DFT results

- ScInP₂S₆ [P3̄, #147]: HSE06+D3 net magnetic moment μ 0.00 μB per atom
- KLiNb2O6 [P4mm]: HSE06+D3 net magnetic moment μ 0.00 μB per atom